{"formula": "Y,Ta-codoped polar orthorhombic Hf0.5Zr0.5O2 (Pca2₁) with 6.25% Y and 6.25% Ta on the cation sites", "case": "0 GPa, Hf14Zr14Y2Ta2O64 quasirandom supercell, single configuration, single domain, 1-axis on the long axis, 3-axis on the polarization vector as defined from cubic fluorite", "xc": "LDA", "remark": "not checked against measurements", "piezoelectric modulus d33 [pm/V]": -3.2, "piezoelectric modulus d31 [pm/V]": -1.2, "piezoelectric modulus d32 [pm/V]": -2.2, "piezoelectric modulus d15 [pm/V]": -1.7, "piezoelectric modulus d24 [pm/V]": 8.6, "thin-film piezoelectric coefficient d33,f along c, substrate-clamped [pm/V]": -4.34}
{"formula": "amorphous Al2O3 surface with OH at an areal density of 7.2 nm⁻²", "case": "surface O atom (bonded to 3 Al; 3.0 Å below the adsorbate-free surface's top heavy atom) beside reacted SiMe3Cl (split into C3H9Si (on O) and Cl (with no bond to the surface)), θ = 0.90 nm⁻²", "xc": "r²SCAN+rVV10", "remark": "one small patch, and a learned potential made the glass; the surface is metastable, as it has a lower form; other products may be lower", "shortest O–Al bond [Å]": 1.74, "maximum O–Al bond length [Å]": 1.87}
{"formula": "Si dangling bond (backed by three N) with added H near the interface of SiO2 on Si3N4", "case": "at a depth of 6.8 Å in amorphous Si3N4 from interface 1", "xc": "HSE06", "remark": "one site in one model; shallow levels aren't counted; a lower structure may be missing", "Fermi-level-independent charge state in the band gap of amorphous Si3N4 [e]": 0.00}
{"formula": "two-atom system of uncharged Kr and Ir in free space", "case": "lowest electronic state found, relative to the separated-atom limit", "xc": "scalar-relativistic ωB97M-V", "remark": "not checked against measurements; lacks spin-orbit coupling, which matters here", "interaction energy at a separation of 1.1 Å [eV]": 143.4, "interaction energy at a separation of 1.2 Å [eV]": 91.24, "interaction energy at a separation of 1.3 Å [eV]": 58.58, "interaction energy at a separation of 1.4 Å [eV]": 37.77, "interaction energy at a separation of 1.5 Å [eV]": 24.36, "interaction energy at a separation of 1.6 Å [eV]": 15.67}